{"compound": "gas-phase reaction [Mo(OEt)5]2 → 2 Mo(OEt)5", "method": "ωB97M-V//PBE0-D3(BJ)", "remark": "not checked against measurements; a ground state's spin is unsure", "enthalpy change of dissociation at 298 K [kJ/mol]": 142.3, "ΔGr at 298 K and 1 bar [kJ/mol]": 67, "ΔGr at 500 K and 1 bar [kJ/mol]": 18, "ΔGr at 700 K and 1 bar [kJ/mol]": -29}
{"compound": "gas-phase reaction Cu2I2 → 2 CuI", "method": "RPBE//PBE0-D3(BJ)", "remark": "not checked against measurements", "ΔHd at 298 K (dissociation) [kJ/mol]": 184.3}
{"compound": "gas-phase reaction Mo2O2Cl8 → 2 MoOCl4", "method": "RPBE//PBE0-D3(BJ)", "remark": "not checked against measurements", "ΔHd at 298 K (dissociation) [kJ/mol]": -32.1}
{"compound": "the gas-phase reaction [MgBr2]2 → 2 MgBr2", "method": "r²SCAN-D4//PBE0-D3(BJ)", "remark": "not checked against measurements", "enthalpy change of dissociation at 298 K [kJ/mol]": 160.2}
{"compound": "the gas-phase reaction [BMe2I]2 → 2 BMe2I", "method": "CCSD(T)//PBE0-D3(BJ)", "remark": "not checked against measurements", "enthalpy change of dissociation at 298 K [kJ/mol]": 12.7}
{"compound": "gas-phase reaction [BiI3]2 → 2 BiI3", "method": "PBE0-D3(BJ)", "remark": "not checked against measurements", "enthalpy change of dissociation at 298 K [kJ/mol]": 54.2, "entropy change of the reaction at 298 K and 1 bar [J/(mol K)]": 178}
{"compound": "gas-phase reaction [BMe2Br]2 → 2 BMe2Br", "method": "PBE0-D3(BJ)", "remark": "not checked against measurements; the dimer is a loose pair", "enthalpy change of dissociation at 298 K [kJ/mol]": 13.2, "entropy change of the reaction at 298 K and 1 bar [J/(mol K)]": 152}
{"compound": "the gas-phase reaction [Ca(NEt2)2]2 → 2 Ca(NEt2)2", "method": "PBE0-D3(BJ)", "remark": "not checked against measurements", "enthalpy change of dissociation at 298 K [kJ/mol]": 227.9, "entropy change of the reaction at 298 K and 1 bar [J/(mol K)]": 234}